Calculations on TiTaAl2 in Pmmm with PBE (remark: without LO-TO splitting) yield a highest zone-center phonon of 312 cm-1.
Calculations on PtGeSTe in R3m, #160 with PBEsol (remark: without LO-TO splitting) yield a highest zone-center phonon of 229 cm-1.
Calculations on LaAlO3 (lanthanum aluminum oxide) in I4/mcm, #140 with PBEsol (remark: without LO-TO splitting) yield a highest zone-center phonon of 756 cm-1.
Calculations on Au2S3I in R-3m, #166 with SevenNet-l3i5 (machine-learned potential) (remark: without LO-TO splitting) yield a highest zone-center phonon of 300 cm-1.
Calculations on Cs2AgInF6 (cesium silver indium fluoride) in Fm-3m, #225 (on the lattice of Cs2NaInF6) with PBEsol (remark: without LO-TO splitting) yield a highest zone-center phonon of 496 cm-1.
Calculations on Pb2SnS2Se in Imm2, #44 with LDA (remark: without LO-TO splitting) yield a highest zone-center phonon of 207 cm-1.
Calculations on ZnPbSi (zinc lead silicide) in P6_3/mmc, #194 with PBEsol (remark: without LO-TO splitting) yield a highest zone-center phonon of 182 cm-1.
With MEAM (force field), we obtain for hcp Al in P6_3/mmc, #194 (-1.6% biaxial strain in the (0001) plane) (remark: without LO-TO splitting) a highest zone-center phonon of 291 cm-1.
Calculations on Mg2STe in P-4m2, #115 with PW91 (remark: without LO-TO splitting) yield a highest zone-center phonon of 298 cm-1.
Calculations on Zn7S5Se2 in I-4m2 with Stillinger-Weber (force field) (remark: without LO-TO splitting) yield a highest zone-center phonon of 464 cm-1.
With PBE, we obtain for intermetallic Ti2ZnSn in Pmmm, #47 (at 6 GPa) (remark: without LO-TO splitting) a highest zone-center phonon of 281 cm-1.
With MACE-MPA-0 (machine-learned potential), we obtain for Cs4SnPb3Br12 (cesium tin lead bromide) in Im-3m, #229 (remark: without LO-TO splitting) a highest zone-center phonon of 172 cm-1.
Calculations on YSc2Al3N6 (yttrium scandium aluminum nitride) in C2/m, #12 (-2% biaxial strain in the (001) plane) with PBEsol (remark: without LO-TO splitting) yield a highest zone-center phonon of 721 cm-1.
Calculations on LuInSi2O7 in C2, #5 with PBEsol (remark: without LO-TO splitting) yield a highest zone-center phonon of 1084 cm-1.
With PBEsol, we obtain for hexagonal BaCl2 (-2% uniaxial strain along [0001]) (remark: without LO-TO splitting) a highest zone-center phonon of 221 cm-1.
With PBEsol, we obtain for marcasite-type OsSb2 (remark: without LO-TO splitting) a highest zone-center phonon of 233 cm-1.
Calculations on PbMg2SeTe2 in Imm2, #44 with PET-OMAD-S (machine-learned potential) (remark: without LO-TO splitting) yield a highest zone-center phonon of 264 cm-1.
Calculations on cubic diamond (C) with MACE-MPA-0 (machine-learned potential) (remark: without LO-TO splitting) yield a highest zone-center phonon of 1161 cm-1. When it is measured, the highest zone-centre phonon is 1332 cm⁻¹ (diamond, single crystal, T2g, Raman).
With SevenNet-l3i5 (machine-learned potential), we obtain for CdZnSeTe in P3m1, #156 (remark: without LO-TO splitting) a highest zone-center phonon of 175 cm-1.
Calculations on Ba2ZrTiO6 in I4/mmm (on the lattice of Pb2ZrTiO6) with PBEsol (remark: without LO-TO splitting) yield a highest zone-center phonon of 807 cm-1.
With PBE, we obtain for monoclinic GaAlO3 (+2.4% biaxial strain in the (010) plane) (remark: without LO-TO splitting) a highest zone-center phonon of 735 cm-1.
With PBEsol, we obtain for MoCSi in I4mm, #107 (+1.6% biaxial strain in the (001) plane, other dimensions held) (remark: without LO-TO splitting) a highest zone-center phonon of 443 cm-1.
Calculations on rock salt ScS in Fm-3m, #225 (-1.5% biaxial strain in the (110) plane) with BLYP (remark: without LO-TO splitting) yield a highest zone-center phonon of 301 cm-1.
With PBE, we obtain for ScCu2GaO4 (scandium copper gallium oxide) in P-3m1, #164 (-1.5% biaxial strain in the (0001) plane) (remark: without LO-TO splitting) a highest zone-center phonon of 718 cm-1.